Q: What does DFT-HSE06 give for SnV3O9 (space group No. 9) (temperature: 50)?
A: The share of the heat-carrying phonons' scattering that is by four-phonon collisions at 50 K by the Boltzmann equation in HSE06 is 18.8 % and the free path beyond which half of the heat is carried at 50 K by the Boltzmann equation in HSE06 is 246.8 nm.